DFT results

## ligand-loss step (cyclo[CCHCHCHCH])Rh(COD)(ad) → cyclo[CCHCHCHCH](ad) + Rh(COD)(ad) on the (211) facet of Rh, cod: 1,5-cyclooctadiene
RPBE//rev-vdW-DF2 results
remark: this method puts whole depositions too far uphill
energy of reaction with all species adsorbed separately: -0.35 eV

## Ti(NH)I*-to-Ti(HI)N* step over the N/Ti-terminated TiN(100) facet
RPBE//rev-vdW-DF2 results
remark: this method puts whole depositions too far uphill
energy of reaction with all species adsorbed separately: 2.61 eV

## amorphous Al2O3 with 7.2 OH/nm², reaction pyrrole → NC4H4* + H* (by N-H scission), 1.11 nm² cell
HSE06-D3(BJ)//r²SCAN+rVV10 results
remark: not checked against measurements; one patch of a glass that a learned potential made; the slab has a lower form
reaction energy from the separated reactants to the adsorbed products: 0.24 eV

## the reaction Al(N(CH3)2)* → Al* + N(CH3)2* on Mo(110)
r²SCAN+rVV10//rev-vdW-DF2 results
remark: this method puts whole depositions too far uphill
energy of reaction with all species adsorbed separately: -0.15 eV

## reaction TiCl4* + SiCl3* → TiCl3* + SiCl4* on Si-terminated C49-TiSi2(021) (axes a < c < b)
RPBE//rev-vdW-DF2 results
remark: this method puts whole depositions too far uphill; the surface itself rearranges
energy of reaction with all species adsorbed separately: 0.28 eV

## NHNH* dissociation to 2 NH* on the Hf/N termination of HfN(100)
r²SCAN+rVV10//rev-vdW-DF2 results
remark: not checked against measurements; the program warned about an electronic state
energy of reaction with all species adsorbed separately: -0.78 eV

## amorphous InGaZnO4 with 6.9 OH/nm², reaction MoO2Cl2 → MoO2Cl* + Cl* at a full inhibitor layer of (dimethylamino)trimethylsilane (bound by SiMe3(NMe2) + H* → SiC3H9* + C2H7N; 3.4 per nm²), less one molecule per cell,, 1.16 nm² cell
optB88-vdW//r²SCAN+rVV10 results
remark: not checked against measurements; one patch of a glass that a learned potential made; the slab has a lower form
reaction energy from the separated reactants to the adsorbed products: -1.72 eV

## bare W(110) surface, reaction C6H6N* + H2 → aniline + H* at a full inhibitor layer of aniline (bound by aniline → C6H6N* + ½ H2; 2.0 per nm²), 1.48 nm² cell
rev-vdW-DF2//r²SCAN+rVV10 results
remark: r2SCAN+rVV10 missed its lab check on layers' densities and losses
reaction energy from the separated reactants to the adsorbed products: -0.93 eV
net reaction energy with reactants and products at infinite separation: 1.87 eV
ΔE, separated reactants → separated products, annealed surface: 1.79 eV
desorption energy of the gaseous by-product: 2.80 eV